Calculated properties

crystal	symmetry	system	theory	result
Hg3 Li2	P4/mbm	wavelength: 300, thickness: 10	DFT-PBEsol	CIELAB b* 2; C*ab 4; α_sol (flat surface) 21 %; T_vis (daylight, 10 nm thick film) 28 %; hyperbolic bandwidth 0.00 eV; reflectance difference between polarizations at 300 nm 5 points
Ga1 Ge1 Mg1 N3	Cc	-	DFT-HSE06	magnetic moment 0.0 μB per atom
Cs1 Cu1 Te3 Zr1	Cmcm	-	DFT-r2SCAN	cell volume per atom 33 A^3/atom
CsIrH3	P63/mmc	-	DFT-r2SCAN	highest Γ-point phonon frequency without LO–TO splitting 1611 cm⁻¹; lowest optic-mode frequency ω_opt,min 31 cm⁻¹; vibrational frequency of hydrogen moving in phase with its own copies 1135 cm⁻¹
Ag1 Rb1 Se1	P4/nmm	-	DFT-r2SCAN	cell volume per atom 28 A^3/atom
H1 Hg1 Pd3	Pm3̄m	-	PET-OMAD, Reuss's bound at 300 K, on a structure that the potential relaxed and DFT didn't	MLIP-predicted bulk modulus (Reuss average) at 300 K 152.7 GPa
Ga1 Ge1 Ir2	Fm3̄m	wavelength: 800, thickness: 10	DFT-PBEsol	C*ab 3; α_sol (flat surface) 39 %; T_vis (daylight, 10 nm thick film) 27 %; hyperbolic bandwidth 0.00 eV; reflectance difference between polarizations at 800 nm 0 points
Sr3Sn2GeTe6	Pm	-	a switching path	ideal switching field 3.8 MV/cm
Au2 C6 K3	P3̄m1	-	r²SCAN+rVV10	E_form -0.1 eV/atom
Cu1 Li1 O1	I4/mmm	-	r²SCAN+U	magnetic moment 0.0 μB per atom
CrB-type NbB	Cmcm	-	DFT-r2SCAN	magnetic moment 0.0 μB per atom
half-Heusler HfIrSb	-	-	DFT-HSE06	calculated lowest direct bandgap 1.76 eV
Al2 Cu1 Ho1	Cmcm	-	DFT-PBEsol	cell volume per atom 17 A^3/atom
AgPd3O3	Pmm2	-	a learned potential, harmonic, on a structure that the potential relaxed and DFT didn't	lowest Γ-point optical phonon frequency from a machine-learned potential (negative if imaginary) 41 cm⁻¹; ML-potential frequency of the top Gamma-point phonon excluding the LO shift 657 cm⁻¹; minimum phonon frequency over cell-doubling q-points with a machine-learned interatomic potential (negative values denote imaginary frequencies) 22 cm⁻¹; largest imaginary phonon frequency from a machine-learning potential (given as negative, 0 if none) 0 cm⁻¹; MLIP maximum phonon frequency 657 cm⁻¹; mean phonon frequency ⟨ω⟩ (MLIP) 308 cm⁻¹
ordered Hf₀.₅Zr₀.₅OSe	P4mm	-	r²SCAN with independent particles and HSE06's gap, at 589 nm	refractive-index anisotropy Δn at 589 nm (when below the direct energy gap) 0.496; n at 589 nm (for ħω < direct Eg) 2.95
TlIn3Br4	Pmm2	-	DFT-r2SCAN	electronic contribution to the dielectric constant from r2SCAN 6.63